Computed values

| Formula | Symmetry | Functional | Remark | Result | lab value |
|---|---|---|---|---|---|
| monoclinic dysprosium oxide | C2/m | r²SCAN shifted to the HSE06 gap | - | static index of refraction (electronic only) 1.96; ion-clamped dielectric constant 3.85; index of refraction n for 589 nm light 1.99; long-wavelength Δn 0.041; birefringence at a wavelength of 589 nm 0.043; Abbe no. 47 | refractive index 2.035 (B-type, at 589 nm, only one index listed); Dy2O3 (phase not stated): electronic permittivity 3.42 (optical-region permittivity, evaporated thin film, amorphous or polycrystalline) |
| Gd$_{3}$BiRu$_{4}$O$_{14}$ | R-3m | r²SCAN shifted to the HSE06 gap | - | computed onset–gap separation (E$_{onset}$ − E$_{gap}$) 0.15 eV; direct-transition absorption onset at α = 10 × 10⁴ cm⁻¹ 1.70 eV; α at 589 nm (direct transitions only) 31 per μm; theoretical maximum power conversion efficiency of a 0.5 μm thick solar cell from direct absorption 26.6 % | - |
| SrPt2Au10 | Fmmm | r2SCAN meta-GGA | - | abs. cross section per particle volume (small sphere in water, 400–700 nm) 20 μm²/μm³; abs. cross section per particle volume (small sphere in water, 700–1350 nm) 5.1 μm²/μm³ | - |
| Ni$_{6}$Rh$_{2}$Zn | C2/m | HSE06 hybrid DFT | - | computed electronic band gap 0.00 eV | - |
| NiOBr | P4/nmm | r²SCAN+U+rVV10 | - | Ni 3d PDOS per atom integrated over occupied states 8.2; occupied Ni 3d band center relative to the Fermi level -3.35 eV; O 2p PDOS per atom integrated over occupied states 5.2; occupied O 2p band center relative to the Fermi level -3.40 eV; Br 4p PDOS per atom integrated over occupied states 5.0; occupied Br 4p band center relative to the Fermi level -3.31 eV | - |
| Cr$_{2}$Pd$_{9}$Ag | P4/mmm | r2SCAN meta-GGA | - | elastic constant C$_{11}$ 206 GPa; elastic constant C$_{12}$ 145 GPa; elastic constant C$_{13}$ 146 GPa; elastic constant C$_{33}$ 203 GPa; elastic constant C$_{44}$ 77.3 GPa; elastic constant C$_{66}$ 81.7 GPa | - |
| MgGa$_{2}$TeS$_{6}$ | C2/c | r²SCAN + spin-orbit coupling | - | valence-band spin splitting Δ$_{v}$ 0.00 meV; VB spin-splitting coefficient α 0.00 eV Å; CB spin splitting 0.00 meV; CB spin-splitting coefficient α 0.00 eV Å | - |
| TaRhIrZn | I-4m2 | r2SCAN meta-GGA | metallic, and in good metals electrons carry most of the heat | κ$_{e}$ (Wiedemann–Franz, 300 K) 63 W/(m·K); Pugh ratio (K/G) 2.49; longitudinal sound velocity 5.06 km s⁻¹; S-wave velocity V$_{S}$ 2.59 km s⁻¹; mean sound speed 2.90 km s⁻¹; T$_{Debye}$ 353 K; lower limit of lattice thermal conductivity 0.95 W/(m·K) | - |